Simulation summary

Formula, System, Functional, Remark, Energy difference between the polarities (polarized up minus down) [J/m²]
"shorted Hf0.5Zr0.5O2-based FeCAP (Pca21 phase, (111) orientation) with Rh(111) electrodes", "6 cation planes thick, ordered alloy, fcc Rh strained to fit the film, abrupt single-domain model, polarization counted from cubic fluorite, with 1/2 F added for each outermost cation at its top interface", LDA on r2SCAN+rVV10 geometries, not checked against measurements, -0.22
"Mo/o-ZrO2/Mo stack in short circuit ((001)-oriented Pca2_1 film, (110)-oriented metal)", "8 cation planes thick, bcc Mo strained to fit the film, abrupt single-domain model, polarization counted from cubic fluorite, with 1 O removed for each outermost cation at its top interface", r2SCAN+rVV10, not checked against measurements; an energy is sensitive to the k-mesh, 0.27
wurtzite Al0.67Sc0.33N(0001) capacitor with short-circuited Mo(110) electrodes, "8 cation planes thick, ordered alloy with zigzag chains of the rarer cation, bcc Mo strained to fit the film, abrupt single-domain model, with Sc in place of all the outermost cations at its top interface", PBEsol on r2SCAN+rVV10 geometries, not checked against measurements, 0.28
a shorted capacitor of polar (Pca21) Hf0.5Zr0.5O2 (001) between Ti-ended TiN(111) electrodes, "8 cation planes thick, ordered alloy, rock-salt TiN strained to fit the film, abrupt single-domain model, polarization counted from cubic fluorite, with Hf in place of all the outermost cations at its top interface", spin-polarized r2SCAN+rVV10 on geometries relaxed without spin, not checked against measurements, 0.14
wurtzite Al0.67Sc0.33N(0001) capacitor with short-circuited Pt(111) electrodes, "8 cation planes thick, ordered alloy with zigzag chains of the rarer cation, fcc Pt strained to fit the film, abrupt single-domain model, with Ta in place of the metal of the electrode's first plane at its top interface", PBEsol with a finer k-mesh on r2SCAN+rVV10 geometries, not checked against measurements; an electrode reconstructed, 2.42
ferroelectric Pca2_1 ZrO2(001) film sandwiched between Ti-terminated TiN(111) electrodes under short-circuit conditions, "8 cation planes thick, rock-salt TiN strained to fit the film, abrupt single-domain model, polarization counted from cubic fluorite, with 1/2 O removed for each outermost cation at its top interface", RPBE on r2SCAN+rVV10 geometries, not checked against measurements, 0.08
shorted thin-film capacitor of wurtzite-structured Al0.67Sc0.33N(0001) with Ti-terminated TiN(111) as top and bottom electrodes, "8 cation planes thick, ordered alloy with zigzag chains of the rarer cation, rock-salt TiN strained to fit the film, single domain, with Mg in place of all the outermost cations at its top interface", PBEsol with a finer k-mesh on r2SCAN+rVV10 geometries, not checked against measurements; the electrode is strained by up to 5.6%; an interface reacted, 0.11
WZ AlN(0001) between (0001)-oriented ruthenium plates with no voltage across them, "8 cation planes thick, hcp Ru strained to fit the film, abrupt single-domain model, with 1/3 N removed for each outermost cation at its top interface", LDA on r2SCAN+rVV10 geometries, not checked against measurements, 0.28
t-PbZr0.5Ti0.5O3(001) (space group P4mm) between TiC(001) electrodes in short circuit, "16 cation planes thick, ending in (Zr,Ti)O2 below and PbO above, ordered alloy, rock-salt TiC strained to fit the film, abrupt single-domain model", PBEsol on r2SCAN+rVV10 geometries, not checked against measurements; the electrode is strained by up to 7.7%, 0.43
shorted capacitor of wurtzite Al0.67Sc0.33N (0001) on Pt(111) and under Nb-ended NbN(111), "8 cation planes thick, ordered alloy with zigzag chains of the rarer cation, fcc Pt and rock-salt NbN strained to fit the film, abrupt single-domain model", LDA on r2SCAN+rVV10 geometries, not checked against measurements; the top electrode is strained by up to 5.0%, 2.19